DFT results

Ag2SnGeBr6 (R3)
functional: r²SCAN+rVV10 shifted to the HSE06 gap
ordinary index no at 589 nm (E ⊥ c): 2.41
refractive index at 589 nm for light polarized along c: 2.38

K3BiSc2Se6 (C2/m)
functional: r²SCAN+rVV10 shifted to the HSE06 gap
refractive index along c* at a wavelength of 589 nm: 2.52
index of refraction for b-polarized light (589 nm): 2.85
refractive index for 589 nm light polarised parallel to the a-axis: 2.85

Mo3N2Cl11 (Pca21, #29)
functional: r²SCAN+U+rVV10 shifted to the HSE06 gap
refractive index for 589 nm light polarised parallel to the a-axis: 2.55
index of refraction for b-polarized light (589 nm): 2.62
refractive index at 589 nm for light polarized along c: 2.62

CsCuCl2F (Fmmm, #69)
functional: r²SCAN+rVV10 shifted to the HSE06 gap
refractive index for 589 nm light polarised parallel to the a-axis: 2.79
index of refraction for b-polarized light (589 nm): 2.25
refractive index at 589 nm for light polarized along c: 1.69

Na2CeO3 (C2/m, #12)
functional: r²SCAN shifted to the HSE06 gap
refractive index along c* at a wavelength of 589 nm: 1.83
index of refraction for b-polarized light (589 nm): 1.95
refractive index for 589 nm light polarised parallel to the a-axis: 1.96

KFe3(SeO4)2(OH)6 (R-3m, #166)
functional: r²SCAN+U shifted to the HSE06 gap
ordinary index no at 589 nm (E ⊥ c): 1.88
refractive index at 589 nm for light polarized along c: 1.82

C15H14BrNO3 (P-1, #2)
functional: r²SCAN+rVV10 shifted to the HSE06 gap
refractive index n at 31° from [100] (λ = 589 nm): 1.57
refractive index for 589 nm light polarised at an angle of 33° to the b-axis: 1.97
refractive index (589 nm, 28° from c): 2.13

Cd4TeSeS2 (I-42m, #121)
functional: r²SCAN+rVV10 shifted to the HSE06 gap
ordinary index no at 589 nm (E ⊥ c): 2.65
refractive index at 589 nm for light polarized along c: 2.71

C14H18N2O (P-1)
functional: r²SCAN+rVV10 shifted to the HSE06 gap
refractive index n at 44° from [100] (λ = 589 nm): 1.56
refractive index (589 nm, 28° from c): 1.78
refractive index for 589 nm light polarised at an angle of 29° to the b-axis: 2.15

RaSnTeO6 (P312, #149)
functional: r²SCAN shifted to the HSE06 gap
ordinary index no at 589 nm (E ⊥ c): 1.82
refractive index at 589 nm for light polarized along c: 1.80

RbKSiSe3 (C2/m, #12)
functional: r²SCAN+rVV10 shifted to the HSE06 gap
index of refraction for b-polarized light (589 nm): 2.03
refractive index n at 6° from [100] (λ = 589 nm): 2.15
refractive index at 589 nm for light polarized nearly perpendicular to the ab plane: 2.16

YFeO3 (P63cm)
functional: r²SCAN+U shifted to the HSE06 gap
ordinary index no at 589 nm (E ⊥ c): 2.13
refractive index at 589 nm for light polarized along c: 2.16